Calculated properties

SrCa2WN4 (Pmn21), neutral W vacancy, 32-atom cell | r2SCAN | average outward displacement of the defect's nearest neighbors -0.383 angstrom | maximum atomic displacement in the host lattice 1.370 angstrom
Ga4CuNi (Fmmm, No. 69), Li atom occupying a Ni lattice site, 1/4 substitution | r2SCAN | DOS near EF (about ±0.4 eV) 0.383 states/eV per atom
BiRu2Ba3O9 (P-3m1, No. 164) | HSE06 (remark: doubtful: the cells may differ in a second way, such as a distortion that only some of them made, so their differences needn't come from the stated change) | DOS near EF (about ±0.4 eV) 0.405 states/eV per atom
thallium nitrite (P3121, No. 152), (10-10)-oriented surface, d_slab = 15.9 Å | PBEsol | γ_surf 0.1 J/m²
Ba2Au2Sn (Immm), (100) surface, 9.5 Å film | r²SCAN+D3(BJ) | calculated band gap Eg 0.0 eV
ordered GaP0.5As0.5 (P21/m, No. 11), neutral P-site vacancy, 32-atom cell, μi = μi(pure element) | r²SCAN+D3(BJ)-ATM+SOC (remark: doubtful: it includes the strain energy of another functional's geometry) | E_f 2.6 eV
tetragonal cesium perrhenate (I41/amd, No. 141), (001)-oriented surface, d_slab = 14.7 Å | PBEsol | IP 7.4 eV
In5GaAs5Sb (Cm), Te substituting for As (site 1 of 5), 1 in 15 | r2SCAN | cell length a 16.08 angstrom | b 4.354 angstrom | unit-cell parameter c 10.36 angstrom | average of the 4 shortest interatomic distances from the doping site 2.864 angstrom | lattice volume change on a per-atom basis 2.320 %